Computed values

Formula, Space group, Case, Functional, Remark, CBM effective mass [m0]
CHN5O3, "Cc, #9", -1.6% uniaxial strain along [001], r2SCAN+D3(BJ), doubtful, 8.34
Al2NbO8Ta, "Cm, #8", -3% biaxial strain in the (100) plane, GGA-PBEsol, doubtful, 1.67
C2I4O2Pt2, "C2/c, #15", -, r2SCAN+D3(BJ), doubtful, 1.96
CdPbS3SeSn2, "Cm, #8", -, r2SCAN meta-GGA, -, 0.23
S8O, Pca21, at 8 GPa, r2SCAN+D3(BJ), -, 1.05
Al2As3Ga4P3, "Pm, #6", +2.4% uniaxial strain along [100], rev-vdW-DF2, doubtful, 0.18
scheelite-type LuO4V, "I4_1/a, #88", -3.6% biaxial strain in the (110) plane, r2SCAN meta-GGA, doubtful, 1.71
Bi2IS4Y, "C2/m, #12", -, DFT-LDA, -, 0.18